[r2SCAN with spin–orbit coupling] Li4Be3(PO4)3Cl [P-43n], holes (remark: The holes are so heavy that they may hop rather than move in bands, which the calculation assumes): Seebeck coefficient at 900 K (doping 1e+18 per cm³) = 894 μV/K, Seebeck coefficient at 900 K (doping 1e+19 per cm³) = 696 μV/K, Seebeck coefficient at 900 K (doping 1e+20 per cm³) = 497 μV/K, Seebeck coefficient at 900 K (doping 1e+21 per cm³) = 297 μV/K
[r2SCAN with spin–orbit coupling] lithium tantalate (LiTaO3) [P213, No. 198], n-type conduction: Seebeck coefficient at 900 K (doping 1e+18 per cm³) = -831 μV/K, Seebeck coefficient at 900 K (doping 1e+19 per cm³) = -632 μV/K, Seebeck coefficient at 900 K (doping 1e+20 per cm³) = -434 μV/K, Seebeck coefficient at 900 K (doping 1e+21 per cm³) = -238 μV/K
[r2SCAN with spin–orbit coupling] monoclinic copper germanium sulfide, valence-band holes (remark: The undoped crystal's own electrons and holes change the coefficient by 10 μV/K or more up to 10¹⁹ per cm³ at 600 K and up to 10¹⁹ at 900 K, and the second set's often at heavier doping and lower temperature too. Those values, of which some even have their sign reversed, hang on the gap, and on giving electrons and holes the same relaxation time. r2SCAN usually makes a gap too narrow. HSE06 gives these bands a gap of 1.20 eV): Seebeck coefficient at 900 K (doping 1e+18 per cm³) = -76 μV/K, Seebeck coefficient at 900 K (doping 1e+19 per cm³) = 172 μV/K, Seebeck coefficient at 900 K (doping 1e+20 per cm³) = 337 μV/K, Seebeck coefficient at 900 K (doping 1e+21 per cm³) = 163 μV/K
[r2SCAN with spin–orbit coupling] In2Cu2TeS3 [C2, No. 5], n-type conduction (remark: The undoped crystal's own electrons and holes change the coefficient by 10 μV/K or more up to 10¹⁸ per cm³ at 600 K and up to 10¹⁹ at 900 K, and the second set's often at heavier doping and lower temperature too. Those values hang on the gap, and on giving electrons and holes the same relaxation time. r2SCAN usually makes a gap too narrow. HSE06 gives these bands a gap of 1.01 eV): Seebeck coefficient at 900 K (doping 1e+18 per cm³) = -141 μV/K, Seebeck coefficient at 900 K (doping 1e+19 per cm³) = -152 μV/K, Seebeck coefficient at 900 K (doping 1e+20 per cm³) = -76 μV/K
[HSE06 with spin–orbit coupling] RbLuS2O8 [P2/c, No. 13], n-type conduction: Seebeck coefficient at 900 K (doping 1e+18 per cm³) = -545 μV/K, Seebeck coefficient at 900 K (doping 1e+19 per cm³) = -348 μV/K, Seebeck coefficient at 900 K (doping 1e+20 per cm³) = -159 μV/K, Seebeck coefficient at 900 K (doping 1e+21 per cm³) = -48 μV/K
[HSE06 with spin–orbit coupling] SrF4 [C2/m], holes: Seebeck coefficient at 900 K (doping 1e+18 per cm³) = 869 μV/K, Seebeck coefficient at 900 K (doping 1e+19 per cm³) = 670 μV/K, Seebeck coefficient at 900 K (doping 1e+20 per cm³) = 472 μV/K, Seebeck coefficient at 900 K (doping 1e+21 per cm³) = 274 μV/K
[r2SCAN with spin–orbit coupling] BiBaO2Cl [Cmcm, No. 63], n-type conduction: Seebeck coefficient at 900 K (doping 1e+18 per cm³) = -720 μV/K, Seebeck coefficient at 900 K (doping 1e+19 per cm³) = -522 μV/K, Seebeck coefficient at 900 K (doping 1e+20 per cm³) = -324 μV/K, Seebeck coefficient at 900 K (doping 1e+21 per cm³) = -130 μV/K
[r2SCAN with spin–orbit coupling] NaGaO2 [Pna21], electrons: Seebeck coefficient at 900 K (doping 1e+18 per cm³) = -510 μV/K, Seebeck coefficient at 900 K (doping 1e+19 per cm³) = -314 μV/K, Seebeck coefficient at 900 K (doping 1e+20 per cm³) = -137 μV/K